DFT results

According to MACE-MPA-0 (machine-learned potential), WPd2Pt (Fmmm, No. 69) has a mixing energy relative to WPd3 and WPt3 in the I4/mmm structure of -4.528 meV/atom.
According to LDA (VWN), W2Pd3Pt3 (C222) (remark: doubtful: it includes the strain energy of another functional's geometry) has a mixing energy relative to WPd3 and WPt3 in the I4/mmm structure of -19.73 meV/atom.